Computed values

crystal, space group, case, method, result
RbPaSe3, R-3m, -, PBEsol, density 5.36 g/cm³
YFeSi, P4/nmm, no spin, r²SCAN, shear modulus 64 GPa; Young's modulus 158 GPa
Na4SnS4, P-421c, -, r2SCANh, formation energy -1.17 eV/atom
Ta6Ni5B4, Imm2, -, PBE, net magnetic moment 0.00 μB/atom
CrTiS2, P-3m1, -, PBE, formation energy -0.98 eV/atom
Mn2O3, P-31c, -, r2SCAN+U, net magnetic moment 1.00 μB/atom
Mg3MnH7, P63/mmc, -, r²SCAN, net magnetic moment 0.00 μB/atom
Eu2AlTaO6, Fm-3m, -, r²SCAN, bulk modulus 194 GPa
LaBC5, Pm, -, r²SCAN, net magnetic moment 0.00 μB/atom
PrCu2O4, C2/c, -, PBE, volume 12.2 Å³/atom
PtPoI8, C2, -, r2SCAN+rVV10, net magnetic moment 0.00 μB/atom
NaBaPdH3, P63/mmc, -, HSE06, calculated least direct gap 2.76 eV; density 4.65 g/cm³; energy above competing phases -5 meV/atom